DFT results

monoclinic HfSc2 [No. 8] by r²SCAN → average Bader volume of Sc 18.6 Å^3, average Bader volume of Hf 33.9 Å^3
monoclinic CuAgSbTe3 [No. 11] by r²SCAN+rVV10 → zz component of the Sb electric-field-gradient tensor in its principal axis system -9.44 ×10²¹ V/m², Sb-site field-gradient asymmetry parameter 0.13, magnitude of e²qQ/h at the Sb site 124 MHz, frequency of the uppermost Sb NQR line 37.1 MHz
LaNiPtAl [R3m] by r²SCAN → free-carrier plasma energy without interband screening 4.95 eV, minimum unscreened ħω_p over polarizations 3.94 eV, lowest volume plasmon energy Ep 13.04 eV, plasmonic figure of merit −ε′/ε″ at 633 nm 0.37, percentage of solar radiation absorbed by an opaque slab 38 %, luminous transmittance of a 10 nm thick film 28 %
monoclinic Ga8InAg3Se14 [No. 8] by r²SCAN+rVV10 → nearest-neighbour bond length d(Ga–Se) 2.37 Å, nearest-neighbour bond length d(Ag–Se) 2.58 Å, nearest-neighbour bond length d(In–Se) 3.37 Å
tetragonal Zn3Sr4Sb8 [No. 121] by r²SCAN+rVV10 → spectral position of the reflectivity minimum 560 nm, R at the reflectance dip 22 %
Yb2OsB6 [Pbam] by r²SCAN → D(EF) 0.78 per eV per atom
tetragonal GaPtRhMn [No. 119] by r²SCAN → Fermi-level DOS projected onto Mn 3d orbitals (per eV per Mn atom) 0.078, Fermi-level DOS projected onto Rh 4d orbitals (per eV per Rh atom) 0.23, Fermi-level DOS projected onto Pt 5d orbitals (per eV per Pt atom) 0.11, Fermi-level DOS projected onto Ga 4s orbitals (per eV per Ga atom) 0.010, Fermi-level DOS projected onto Ga 4p orbitals (per eV per Ga atom) 0.13
orthorhombic C12H16F6O6 [No. 18] by r²SCAN+rVV10 → electron density-of-states effective mass 14 m0, effective density of states for electrons at room temperature 1.3e+21 cm^-3, energy of the next conduction band above the lowest one 0.00 eV, effective mass of holes 27 m0, mdh* 16 m0, 300 K effective density of valence-band states NV 1.6e+21 cm^-3
Rb3CmAt6 [C2] by r²SCAN+rVV10 → magnetic moment per Cm site 6.87 Bohr magnetons
rhombohedral ZnCaPBr [No. 166] by r²SCAN+rVV10 → per-atom electron population of the occupied Zn(3d) states 10, Zn 3d-band center vs. VBM (occupied states) -7.02 eV, per-atom electron population of the occupied P(3p) states 4.8, P 3p-band center vs. VBM (occupied states) -2.50 eV, per-atom electron population of the occupied Br(4p) states 5.7, Br 4p-band center vs. VBM (occupied states) -3.21 eV
tetragonal BiZnAu5 [No. 123] by r²SCAN → B0 110 GPa
triclinic AgSe [No. 2] by r²SCAN → avg. Bader charge (Ag) 0.29 e, avg. Bader charge (Se) -0.29 e
monoclinic Rh2Mg [No. 8] by r²SCAN → avg. Bader charge (Mg) 1.57 e, avg. Bader charge (Rh) -0.78 e
orthorhombic ZnNi3 [No. 65] by r²SCAN → heat of formation -0.10 eV per atom
trigonal Ru2TlRb3O8 [No. 164] by r²SCAN → VB1–VB2 splitting in the spin channel of the VBM 0.00 eV
orthorhombic In3PdCa2 [No. 25] by r²SCAN → volume-normalized absorption cross section of a small nanosphere in water (400–700 nm) 25 μm²/μm³, volume-normalized absorption cross section of a small nanosphere in water (700–1350 nm) 6.3 μm²/μm³
orthorhombic Au8Ag2Ta [No. 71] by r²SCAN → D(EF) 0.39 per eV per atom
hexagonal In3Ho5 [No. 193] by r²SCAN → imaginary dielectric function ε2 (interband only) at 3 eV 6.7, imaginary dielectric function ε2 (interband only) at 5 eV 9.8
BaCa2PbCl8 [P2/m] by r²SCAN+rVV10 → splitting of the top two valence bands 0.59 eV
monoclinic Ra4CmIr3O12 [No. 12] by r²SCAN → nearest-neighbour bond length d(Ir–O) 1.94 Å, closest curium–oxygen separation 2.26 Å, nearest-neighbour bond length d(Ra–O) 2.93 Å
tetragonal UGeSe [No. 139] by r²SCAN → net spin moment 0.00 Bohr magnetons per atom
monoclinic PrSc3B4O12 by r²SCAN → electron band mass 9.20 m0
rhombohedral Zr2HfMg [No. 166] by r²SCAN → nearest-neighbour bond length d(Hf–Zr) 3.13 Å, nearest-neighbour Mg–Mg distance 3.19 Å
tetragonal Ga6ZnLa [No. 123] by r²SCAN → D(EF) 0.29 per eV per atom